CaPtSb [Pnma] | r2SCAN | square root of the per-axis mean-square displacement (MSD) of Ca at 0 K: 0.051 Å | square root of the per-axis mean-square displacement (MSD) of Pt at 0 K: 0.035 Å | square root of the per-axis mean-square displacement (MSD) of Sb at 0 K: 0.035 Å
Ca2N3W [P-1] | r2SCAN | square root of the per-axis mean-square displacement (MSD) of Ca at 0 K: 0.050 Å | square root of the per-axis mean-square displacement (MSD) of W at 0 K: 0.029 Å | square root of the per-axis mean-square displacement (MSD) of N at 0 K: 0.062 Å
AgInGeS4 [I-4] | r²SCAN+rVV10 | square root of the per-axis mean-square displacement (MSD) of Ag at 0 K: 0.054 Å | square root of the per-axis mean-square displacement (MSD) of In at 0 K: 0.043 Å | square root of the per-axis mean-square displacement (MSD) of Ge at 0 K: 0.044 Å | square root of the per-axis mean-square displacement (MSD) of S at 0 K: 0.056 Å
Mg2P2Sr [P-3m1] | r2SCAN | square root of the per-axis mean-square displacement (MSD) of Sr at 0 K: 0.043 Å | square root of the per-axis mean-square displacement (MSD) of Mg at 0 K: 0.057 Å | square root of the per-axis mean-square displacement (MSD) of P at 0 K: 0.050 Å